Calculated properties

Q: What does transition-state theory on PBEsol with r2SCAN+rVV10's prefactor give for a single Co adatom on Cu(111) with Sb in a quarter of its top layer (remark: not checked against measurements; the added element's arrangement is assumed; the prefactor is assumed, and may be tenfold off)?
A: The rate per path of the adatom exchange mechanism with a surface-layer atom at 25 °C is 26 s⁻¹, the rate per path of the adatom exchange mechanism with a surface-layer atom at 100 °C is 4100 s⁻¹, the rate per path of the adatom exchange mechanism with a surface-layer atom at 250 °C is 1.3e+06 s⁻¹ and the rate per path of the adatom exchange mechanism with a surface-layer atom at 400 °C is 3.2e+07 s⁻¹.

Q: What does optB88-vdW//rev-vdW-DF2 give for the Si₃H₈* → SiH₃SiH₂SiH₂* + H* step on Si-terminated Mo₃Si(110) at a PF₃ precoverage of 3.7 nm⁻² (in-plane cell area 1.35 nm²) (remark: not checked against measurements; the layer rearranges into a higher form than its reference, and a lower one may exist)?
A: The energy change of the surface reaction, each species adsorbed on its own is -0.13 eV.

Q: What does optB88-vdW//rev-vdW-DF2 give for the reaction AlHF2* → AlF2* + H* on Al/Ru-terminated RuAl(110) (remark: this method puts whole depositions too far uphill)?
A: The energy change of the surface reaction, each species adsorbed on its own is 0.17 eV.

Task: estimate the r2SCAN + transition-state theory with a kT/h prefactor result for normal Hf-O bond near the interface of a-HfO₂ on a-SiO₂ (0.9 Å into the amorphous HfO2 from interface 2, total charge 0, reaction: Hf-O + H2 → Hf-H + H-O) (remark: one path at one site in one model; the bonds that change differ from those named; not checked against measurements).
Answer: log10 of the forward rate constant (s⁻¹) from the ZPE-corrected barrier at 125 °C -5.1, log10 of the forward rate constant (s⁻¹) from the ZPE-corrected barrier at 400 °C 2.5, log10(k_reverse [s⁻¹]) at 125 °C, incl. ZPE 6.9 and log10(k_reverse [s⁻¹]) at 400 °C, incl. ZPE 9.6

Task: estimate the LAK + defect scattering theory result for C at a vacancy of Al near Al on Hf's site in HfAl (space group Cmcm) (remark: not checked against measurements; another form has nearly the same energy).
Answer: direction-averaged residual resistivity per atomic percent in the dilute limit 53.9 μΩ cm per at.%

Q: What does r²SCAN give for Zn migration by the vacancy mechanism in VN (space group P-6m2) (on N's site, paired with a vacancy of N, rich limits set by the pure elements or spontaneous vacancies, ignoring other compounds) (remark: this method missed its lab check; an upper bound; a structure wasn't relaxed in its final electronic state; diffusion in real samples may be far faster)?
A: The activation energy of diffusion with equilibrium vacancies, V-rich is 3.88 eV and the activation energy of diffusion with equilibrium vacancies, N-rich is 6.59 eV.

Q: What does DD-r2SCAN give for a B substitutional on Si paired with a Hf substitutional on Si in beta-Si₃N₄ (lowest-energy configuration for each charge state) (remark: not checked against measurements)?
A: The (0/−) level relative to the valence band maximum is 1.47 eV, the pressure coefficient of ε(0/-1) − EV is 3 meV/GPa and the rate of change with pressure of EC − ET for the (0/-1) level is 11 meV/GPa.

Task: estimate the RPBE//rev-vdW-DF2 result for the reaction Zr(CH3O)(MeCp)2(CH3)(g) + 3 Al(C2H5)3(g) → ZrAl3(s) + 2 cyclo[C(CH2)CHCHCHCH](g) + 9 C2H4(g) + CO(g) + 13/2 H2(g) + CH4(g) (remark: this method missed its lab check, putting depositions too far uphill).
Answer: reaction energy from total electronic energies 11.06 eV, Gibbs reaction energy at 200 °C, all gases at 1 bar each -0.45 eV, Gibbs reaction energy at 300 °C, all gases at 1 bar each -2.45 eV and Gibbs reaction energy at 400 °C, all gases at 1 bar each -4.44 eV

Q: What does LDA give for Sr-Si co-doped wurtzite AlN with 4.17% Sr and 4.17% Si on the cation sites (zero stress, one Al₄₄Sr₂Si₂N₄₈ SQS supercell, best unconstrained minimum-energy path found for switching 48 f.u.) (remark: not checked against measurements)?
A: The ferroelectric switching barrier is 92.2 meV per formula unit.

Task: estimate the r²SCAN result for Mg on B's site next to Mg on B's site in h-BN (space group P63/mmc) (at the measured lattice, charge 0, atom: Mg with 4 N at 1.98 to 2.24 Å, part of the defect).
Answer: QTAIM atomic charge of Mg in the ground state 1.63 e

Task: estimate the optB88-vdW on rev-vdW-DF2 geometries result for an ordered monolayer of the phosphonic acid C12H27O3P (R-PO(OH)2 → RPO3H* + ½ H2, R = dodecyl) on bare Al(111) (4.84 molecules per nm², 1 per cell) (remark: this kind of calculation missed its lab check; such changes were mostly too negative; noisy by about 0.05 eV; a thicker slab binds a little more weakly).
Answer: work-function modification Δϕ due to the coating -2.06 eV

Task: estimate the DD-PBE0 on HSE06 geometries result for a vacancy of Al next to interstitial H in theta-Al2O3 (space group C2/m) (charge +1, spin 3/2, on the Al site with 4 O at a mean 1.77 Å, about Cs symmetry, nucleus: H with 1 O at 0.96 Å, part of the defect, 6.31 Å from the atom with the most spin).
Answer: ¹H Fermi contact coupling 0.00 MHz, ¹H dipolar hyperfine coupling T (A∥ = a_iso + 2T) 0.89 MHz and net spin within the atom's Voronoi cell 0.000 electrons

Task: estimate the r2SCAN+rVV10 result for anatase TiO₂:Er,F (1 Er replacing Ti, 1 F replacing O, 16-formula-unit cell) (lowest-energy configuration found, zero stress, space group Pm, axes of the ideal anatase cell with a ≤ b) (remark: not checked against measurements; functionals disagree on whether it's polar; the cell is polar, so this may be a frozen ferroelectric's response; includes local shifts around the defects).
Answer: ionic polarization calculated from formal charges 2.1 μC cm⁻²

Task: estimate the r2SCAN+rVV10//rev-vdW-DF2 result for the reaction AlH(CH3)2* → AlH(CH3)* + CH3* on Al-terminated θ-CuAl2(001) precovered with 2.2 dmap per nm² (1.83 nm² cell, dmap: 1-dimethylamino-2-propoxide) (remark: the same calculation in rev-vdW-DF2 missed its lab check on clean surfaces' barriers; the layer rearranges into a higher form than its reference, and a lower one may exist; the surface itself rearranges).
Answer: ETS − EIS, with the adsorbed reactant as initial state 0.77 eV

Q: What does r²SCAN give for an O atom (bonded to 1 In, 1 Ga and 1 Zn; 3.03 Å from the defect) at an O vacancy holding two H (charge +2; as one H on metal and a hydroxyl; the missing O was bonded to 1 In, 1 Ga and 2 Zn; nearest metals Ga at 1.9 Å, Zn at 2.0 Å, In at 2.6 Å, Ga at 3.3 Å and Zn at 3.5 Å) in amorphous In-Ga-Zn oxide (In:Ga:Zn = 1:1:4) (remark: such values missed their lab check; a learned potential made the glass; the structure isn't a minimum in HSE06; the sign means little, as η is near 1)?
A: The oxygen-17 quadrupolar coupling C_Q is -4.53 MHz and the asymmetry ηQ of the quadrupole coupling tensor is 0.98.

Task: estimate the rev-vdW-DF2 result for SiH3CH3 adsorbed on Si-terminated MnP-type RhSi(011) (axes b < a < c) precovered with 4.4 CH2CHCH2 per nm² (in-plane cell area 1.58 nm²) (remark: this method missed its lab check on clean surfaces).
Answer: energy of adsorption (negative = exothermic) -0.30 eV

Task: estimate the PBEsol on r2SCAN+rVV10 geometries result for an isolated slab with 7 metal-atom layers built from bulk P42/nmc HfO₂ in the (112) orientation (indices based on a 3.6 × 3.6 × 5.2 Å unit cell, bare surfaces) (remark: not checked against measurements).
Answer: surface energy per unit area (mean of both faces) 1.59 J m⁻² and size of the vacuum-level shift from one face to the other 0.00 eV

Task: estimate the PBEsol result for polar orthorhombic (Pca21) ZrO₂ with Lu on 6.25% of the cation sites and compensating vacancies on 1.56% of the O sites (uniform switching with polar-spacer interchange, (111) film, ε_biax = 0%, one quasirandom Zr₃₀Lu₂O₆₃ cell) (remark: not checked against measurements).
Answer: ferroelectric switching barrier 34.1 meV per formula unit, end-point energy difference of the switching path (final minus initial) at fixed dopant arrangement 14.1 meV per formula unit and half of the polarisation reversal 2P_s along the c-axis 49.2 μC cm⁻²

Task: estimate the ωB97M-V//ωB97X-D3(BJ) result for the gas-phase oxidative addition Pt(PF3)3 + CH3CH2I → Pt(C2H5)I(PF3)3.
Answer: Eckart transmission coefficient for the highest-energy transition state at 100 °C 1.1, Eckart transmission coefficient for the highest-energy transition state at 200 °C 1.1, Eckart transmission coefficient for the highest-energy transition state at 300 °C 1 and Eckart transmission coefficient for the highest-energy transition state at 400 °C 1

Q: What does harmonic transition-state theory on r2SCAN+rVV10//rev-vdW-DF2 give for the reaction CHCCHC* → 2 CHC* on Rh(100) (remark: the same calculation in rev-vdW-DF2 missed its lab check on barriers)?
A: The log10 of the forward rate coefficient in s⁻¹ at 200 °C is 4.3, the log10 of the forward rate coefficient in s⁻¹ at 300 °C is 5.9, the log10 of the forward rate coefficient in s⁻¹ at 400 °C is 7.1 and the log10 kb (s⁻¹ per site, unit coverages) at 300 °C is 1.6.

Task: estimate the PW6B95-D3(BJ)//ωB97X-D3(BJ) result for the gas-phase formation of RuH₄F and HF from RuH₃F₂ and H₂ by protonolysis (remark: the same calculation in ωB97M-V missed its lab check on transition metals' reaction enthalpies).
Answer: enthalpy of reaction at 298 K -9.1 kJ mol⁻¹

Task: estimate the RPBE on rescaled r2SCAN geometries result for a free-standing 2.91 nm thick (10-10) film of Cu2Al3 (space group P-3m1) (25 atomic layers, both faces Al-terminated, 300 K, current along [1-210]) (remark: not checked against measurements).
Answer: ballistic-limit G/W 21.4 G₀/nm, ballistic conductance per unit area 0.560 ×10¹⁵ S/m², area-normalized ballistic conductance relative to bulk 0.921 and conductivity ratio σ/σ_bulk assuming equal, constant relaxation times 0.728

Q: What does r²SCAN give for interstitial H near the interface of HfO2 on GaN(0001) (4.6 Å into the amorphous HfO2 from interface 2, the N face, (000-1), of GaN against HfO2, bonded to 1 O at charge +1, bonded to 3 Hf at charge -1) (remark: one site in one model; a metastable level in HSE06; the H stays a proton, with its electrons on the stack's own atoms; the same calculation in HSE06 missed its lab check)?
A: The energy of the 0/-1 transition level relative to the valence-band edge of GaN is 0.97 eV.

Q: What does rev-vdW-DF2 give for a single Pb adatom on the adsorbate-free Ti-terminated TiN(111) face (remark: the same calculation in r2SCAN+rVV10 missed its lab check on metal adatoms)?
A: The adatom adsorption energy, E_ads = E(slab+atom) − E(slab) − E(atom) is -4.182 eV.

Q: What does harmonic transition-state theory on RPBE//rev-vdW-DF2 give for the reaction SiH₃Cl* → SiH₃* + Cl* on Ru/Si-terminated CsCl-type RuSi(110) precovered with 14.4 Si per nm² (in-plane cell area 0.97 nm²) (remark: the reactant is unbound in this method, so this means little)?
A: The log10 of the forward rate coefficient in s⁻¹ at 200 °C is 0.8, the log10 of the forward rate coefficient in s⁻¹ at 300 °C is 2.8 and the log10 of the forward rate coefficient in s⁻¹ at 400 °C is 4.1.

Q: What does HSE06 give for interstitial Pt in cubic BAs (space group F-43m) (remark: a lower state may be missing; this method missed its lab check on levels)?
A: The ZPL energy for electron capture by the +1 charge state is 1.59 eV.

Task: estimate the r²SCAN result for a Se substitutional on O in YAG (Y₃Al₅O₁₂) (space group Ia3̄d).
Answer: Bader charge of the Se atom in charge state +6 1.93 e, Bader charge of the Se atom in charge state +4 0.86 e, Bader charge of the Se atom in charge state +2 -0.37 e, Bader charge of the Se atom in charge state +1 -0.95 e and Bader charge of the Se atom in charge state 0 -1.43 e

Task: estimate the PBEsol with a finer k-mesh on r2SCAN+rVV10 geometries result for a shorted capacitor of wurtzite Al0.67Sc0.33N (0001) between Mo(110) electrodes (8 cation planes thick, ordered alloy with zigzag chains of the rarer cation, bcc Mo strained to fit the film, single domain, with 1/3 O added for each outermost cation at its top interface, polarized toward the top interface) (remark: the same calculation in HSE06 missed its lab check; an interface reacted).
Answer: electron Schottky barrier height with polarization pointing away from the interface 0.75 eV, Φn (P pointing toward the interface) 0.99 eV, depth of the valence-band maximum below the electrode Fermi level (P away from the interface) 2.07 eV and p-type SBH (polarization into the interface) 1.83 eV

Q: What does RPBE on r2SCAN geometries give for sulfur on the platinum sublattice at the γus configuration for (111) slip by 1/6[112̄] in Pt (space group Fm3̄m) (remark: not checked against measurements; a lower structure may be missing)?
A: The E_seg at the site nearest the fault plane, negative for binding is -0.262 eV.

Q: What does PBEsol on r2SCAN+rVV10 geometries give for perovskite BaZrO3 with 1 Zn for Zr and 2 La for Ba in 8 formula units (lowest arrangement found, stress-free, space group P1, pseudocubic axes a ≤ b ≤ c) (remark: this method missed its lab check)?
A: The optical dielectric constant along the a axis is 4.96, the bb component of the electronic dielectric tensor is 5.02 and the ε∞ along c is 5.00.

Q: What does PBEsol on HSE06 geometries give for a Cr substitutional on Ge in rutile GeO₂ (space group P4₂/mnm) (charge 0, spin 1, about D2h symmetry, nucleus: Cr with 6 O at 1.89 to 1.90 Å, part of the defect and with the most spin) (remark: transition-metal guests' couplings missed their lab check; the orbital term is left out, and may be large)?
A: The isotropic ⁵³Cr hyperfine coupling constant is 26.6 MHz and the axial part (A∥ − A_iso)/2 of the ⁵³Cr hyperfine tensor is -9.14 MHz.

Task: estimate the HSE06 ΔSCF on r2SCAN geometries result for an O atom (neighbours Zn at 1.88 Å (which has 3 O), In at 2.06 Å (4 O), In at 2.12 Å (5 O); 2.43 Å from the defect) at an O vacancy (charge +2; the missing O was bonded to 3 In and 1 Ga; nearest metals In at 2.4 Å, In at 2.5 Å, Ga at 2.6 Å, In at 2.8 Å and Zn at 3.4 Å) in amorphous multicomponent oxide with In, Ga and Zn cations in a mole ratio of 5:1:6 (remark: not checked against measurements; a learned potential made the glass; without the cell's charged background, about 0.2 eV higher per unit of positive charge).
Answer: O 1s XPS binding energy shift vs. the mean over O atoms in the defect-free film 0.29 eV